Within ωB97X-D3(BJ), GeH₄ + (CH₃)₂NNH₂ → GeH₃NHN(CH₃)₂ + H₂ (gas-phase protonolysis) is found to have a d(Ge–N) of the new bond in the first product of 1.84 Å, a Ge-N Mayer BO (bond formed, product 1) of 1.03, a Hirshfeld charge of Ge in the first product of 0.33 e, a new H-H bond length (product 2) of 0.76 Å and a Mayer bond order between the two newly bonded H atoms of the second product of 1.00.